Computed values

OSG (SiCOH) with two methyl groups per three Si atoms (modeled as Si27C18O45H54), one CH4 molecule by r2SCAN+rVV10 (remark: not checked against measurements; the glass is a bond-switching model) -> solution energy at the lowest site (from the free gas, negative if bound, median over 5 cells) -0.26 eV, solution energy at the lowest site with zero-point energy (from the free gas, negative if bound, median over 5 cells) -0.22 eV
bond-switching model of amorphous SiO2 at normal density, one Ar atom by PBE0-D3(BJ) on r2SCAN+rVV10 geometries (remark: not checked against measurements; the glass is a bond-switching model) -> solution energy at the lowest site (from the free gas, negative if bound, median over 5 cells) -0.23 eV